First-principles data

r²SCAN+rVV10 run on Bi5 Ni2 Sc1 Y2 (space group I4̄2d) finished: density ρ = 9.15 g/cc, formation energy with respect to competing phases = 251 meV atom⁻¹, energy of cohesion = 3.97 eV per atom, N(EF) = 0.54 per eV per atom
r²SCAN run on Ba1 Bi1 Cu1 F7 (space group P2/c) finished: density ρ = 6.20 g/cc, formation energy with respect to competing phases = 10 meV atom⁻¹, energy of cohesion = 4.31 eV per atom
r²SCAN+rVV10 run on Al1 Cd1 Sb1 Se1 (space group Pca2₁) finished: density ρ = 4.96 g/cc, formation energy with respect to competing phases = 12 meV atom⁻¹, energy of cohesion = 3.14 eV per atom
r²SCAN run on Ge3 W5 (space group I4/mcm), spin polarisation off finished: density ρ = 15.62 g/cc, energy of cohesion = 6.21 eV per atom, N(EF) = 0.50 per eV per atom
r²SCAN run on YFeInGaN4 (space group R3m) finished: density ρ = 5.95 g/cc, formation energy with respect to competing phases = 163 meV atom⁻¹, energy of cohesion = 4.70 eV per atom
r²SCAN+U run on Mg1 O8 Si2 V3 (space group Cmcm) finished: density ρ = 4.35 g/cc, formation energy with respect to competing phases = 19 meV atom⁻¹
r²SCAN run on Mo8 O24 Sr1 (space group Pm3̄) finished: density ρ = 4.71 g/cc, formation energy with respect to competing phases = 80 meV atom⁻¹, energy of cohesion = 5.63 eV per atom, N(EF) = 0.14 per eV per atom
r²SCAN run on antifluorite Ca₂Si finished: density ρ = 1.96 g/cc, energy of cohesion = 3.49 eV per atom; vs expt.: Ca2Si (PbCl2 type, Pnma): density = 2.17 g/cm³
r²SCAN run on LiMnNiSn (space group F-43m) finished: density ρ = 7.00 g/cc, energy of cohesion = 3.50 eV per atom, N(EF) = 0.251 per eV per atom
r²SCAN run on Ni2In-type SrF₂ (space group P6₃/mmc) finished: density ρ = 4.97 g/cc, formation energy with respect to competing phases = 139 meV atom⁻¹, energy of cohesion = 5.29 eV per atom; vs expt.: SrF2 (Fm-3m): density = 4.24 g/cm³ (293 K), cohesive energy = 367.1 kcal/mol
r²SCAN run on LiNbO3-type FeScO₃ finished: density ρ = 4.57 g/cc, formation energy with respect to competing phases = 37 meV atom⁻¹, energy of cohesion = 6.18 eV per atom
r²SCAN run on Ga1 N5 Y4 (space group P1) finished: density ρ = 5.76 g/cc, formation energy with respect to competing phases = 191 meV atom⁻¹, energy of cohesion = 5.83 eV per atom